Computed values

* N_O in amorphous In-Ga-Zn-O (In:Ga:Zn = 4:1:1), original local environment of the O site: 1 Ga at 2.00 Å, 1 Zn at 2.07 Å, 2 In at 2.27 and 2.30 Å: DD-PBE0 (remark: a learned potential made the glass; not checked against measurements, and a related check on crystals missed; one site in one model) reaction energy of filling the O vacancy (negative if favourable) (from ½N2, charge +2 when empty and -1 when filled, Fermi level at the conduction band minimum) 1.39 eV